First-principles data

Crystal, Symmetry, System, Method, Remark, top zone-centre optical mode [cm⁻¹]
Ba2InO6P, Fm-3m, "+2.25% biaxial strain in the (001) plane, other dimensions held", HSE06, without LO-TO splitting, 725
BiYO3, R-3, -, LDA, without LO-TO splitting, 548
silver sodium tin bromide AgNaSn2Br6, R3, on the lattice of AgNaSn2Cl6, SevenNet-0 (machine-learned potential), without LO-TO splitting, 175
ZrNbRe2 intermetallic, P4/mmm, +3.38% shear strain between [100] and [001], HSE06, without LO-TO splitting, 293
LaY2O4I, P4/mmm, on the lattice of LaSb2O4I, HSE06, without LO-TO splitting, 564
Br2GeI, C2/m, at 6 GPa, optB88-vdW, without LO-TO splitting, 313
Cd2SeTe2Zn, Cm, -, PBEsol, without LO-TO splitting, 206
Cd2ClI5Mn, Cm, +1.5% uniaxial strain along [100], rVV10, without LO-TO splitting, 187
magnesium silver gallium telluride Mg2AgGaTe4, I-42m, +3% uniaxial strain along [001], HISS, without LO-TO splitting, 265
CN3Nb4, P2/m, -, MACE-MPA-0 (machine-learned potential), without LO-TO splitting, 587
ordered Ga0.2Al0.8Sb, R3m, -, PET-OMAD-S+D3(BJ) (machine-learned potential), without LO-TO splitting, 338
copper vanadium sulfide Cu2VS4, P-42m, +1.6% biaxial strain in the (001) plane, optB88-vdW, without LO-TO splitting, 450
Ba2Sr3Pd intermetallic, Immm, -2.4% biaxial strain in the (001) plane, HSE06, without LO-TO splitting, 144
Mg2O7Si2Sr, Imm2, -, PBEsol, without LO-TO splitting, 857
ytterbium tungsten fluoride YbWF6, Fm-3m, -, HSE06, doubtful: the result may have an error that comes from the set-up or the analysis; without LO-TO splitting, 615
CaZr2TeO8, Cmmm, -, HSE06, without LO-TO splitting, 811